{"compound": "CdHgZnSe3(010) surface", "space_group": "Cm, #8", "system": "slab thickness = 4.2 Å", "method": "HSE06", "electron affinity [eV]": 3.59}
{"compound": "ordered CdS0.2Te0.8(100) surface", "space_group": "Imm2, #44", "system": "slab thickness = 6.7 Å", "method": "r2SCAN", "electron affinity [eV]": 3.68}